Computed values

With r2SCAN meta-GGA, we obtain for S_Sc at the Σ5 (310)[001] STGB in L1₂ Al3Sc (on a Sc site at a distance of 1.5 Å from the grain boundary plane, 1 solute atom per 1.06 nm² of boundary) (remark: not checked against measurements; the solute relaxes over 1 Å off that site) a segregation energy from a substitutional site in bulk Al3Sc (negative if bound) of -1.68 eV.